First-principles data

compound  space group  case  method  remark  energy relative to the P21/m order [meV/atom]
Sn2S3Se  Pm  -  HSE06  doubtful: it includes the strain energy of another functional's geometry  1.462
PtPdSi2  Pmn21, no. 31  -  PET-OMat-S (machine-learned potential)  -  -0.617
Hf2Se3Te  Cm, no. 8  P3m1 ordering  PBE0  doubtful: it includes the strain energy of another functional's geometry  -1.227
CoFe  P-1, no. 2  -  MEAM (force field)  -  11.50
CoNi2Al3  P2/m  -  revPBE  doubtful: it includes the strain energy of another functional's geometry  2.531
EuZnAlP2  P2/m, no. 10  -  PBEsol  doubtful: it includes the strain energy of another functional's geometry  -4.100
Ta3VC4  C2/m, no. 12  C2/m ordering  SevenNet-0 (machine-learned potential)  -  7.164